First-principles data

According to RPBE, B₂H₆ on the bare platinum (111) surface (coverage 0.94 per nm², reacted: split into B2H3 (on Pt) and 3 × H (on Pt), 4 B-H bonds opened) has a shortest B(adsorbate)-Pt(surface) bond length of 2.11 Å.